Computed values

With r2SCAN (CP2K, on a learned potential's structure, mesh ang: 28, transmission mesh ang: 130), we obtain for the Ru (10-15) grain boundary (structure 2) a specific resistance of 0.636 fΩ m². Calculations on the Σ3(111) grain boundary of tungsten with solute F in interstice 1 with r2SCAN (our DFT code, on a learned potential's structure, lead ang: 30, mesh ang: 30, transmission mesh ang: 130) yield a specific resistance of 1.586 fΩ m².